{"formula": "3C-SiC", "sg": "F-43m", "case": "K on Si's site, charge +1, 2 unpaired electrons, no free-carrier scattering, 1e20 defects/cm³", "xc": "HSE06 (partly with r²SCAN force constants) + T-matrix and Boltzmann transport", "remark": "the same calculation in r2SCAN missed its lab check on dopants that give free carriers; the defect's scattering is probably a little low; leaves out scattering by the defect's spin or reorientation", "average rate of phonon scattering by defects at 2 THz [ns⁻¹]": 0.95, "average rate of phonon scattering by defects at 3 THz [ns⁻¹]": 8.2, "average rate of phonon scattering by defects at 4 THz [ns⁻¹]": 130, "average rate of phonon scattering by defects at 6 THz [ns⁻¹]": 100, "average rate of phonon scattering by defects at 8 THz [ns⁻¹]": 120, "average rate of phonon scattering by defects at 12 THz [ns⁻¹]": 100}